Computed values

[r²SCAN] HfTa9O25 (P-1) (remark: the magnetic order is undecided): total magnetic moment per atom = 0.03 Bohr magnetons per atom
[r²SCAN] tetragonal Pb2HfO4 (I4/mmm, no. 139): E_form = -2.23 eV per atom
[r²SCAN+rVV10] monoclinic LiVO2(OH)2 (C2, no. 5): volume per atom = 10.5 Å³/atom
[r²SCAN] LiZr6Zn7 (R-3): average energy of a set of vacancies = 1.63 eV
[r²SCAN] monoclinic NiPt (Pm, no. 6): elastic shear modulus = 86 GPa, E-modulus = 228 GPa
[r²SCAN+rVV10] monoclinic Li2HgSiSe4 (P21, no. 4): total magnetic moment per atom = 0.00 Bohr magnetons per atom
[r²SCAN] trigonal V2W (P-3m1, no. 164), NM calculation: mass density = 11.19 g/cm³, cohesive energy = 5.83 eV per atom, total DOS at the Fermi energy = 1.242 per eV per atom
[HSE06] BaCu2Te2 (Pnma): calculated min. direct gap = 1.24 eV, calculated band gap including spin-orbit coupling = 1.06 eV